Simulation summary

An O atom (bonded to H and C, and to Si of the surface) of intact adsorbed iPrOH on dried amorphous SiO₂ surface with strained, exposed Si and a free OH density of 1.4 nm⁻² (adsorbate coverage of 0.69 per nm²) was studied in r²SCAN+rVV10 (remark: one small patch, and a learned potential made the glass; the surface is metastable, as it has a lower form; at best metastable, as a reacted form is lower), where its d_O-H equals 0.97 Å, its d_O-C equals 1.50 Å, its bond length between adsorbate O and surface Si equals 1.82 Å and its Δz above the uppermost heavy atom of the adsorbate-free surface equals 0.2 Å.